First-principles data

## melt-quenched amorphous SiC (atomic ratio Si:C = 60:40, mass density 2.468 g cm⁻³)
r2SCAN+rVV10 results
remark: a learned potential made the glass
constant-volume specific heat (harmonic approximation, 500 K): 0.968 J/g·K
constant-volume specific heat (harmonic approximation, 600 K): 1.02 J/g·K

## amorphous Ge50Sn15Sb5Te30
r2SCAN+rVV10 results
remark: a learned potential made the glass; this method failed its lab check; its conductivities tend to be low
thermal conductivity (Allen-Feldman, 600 K): 0.196 W/m·K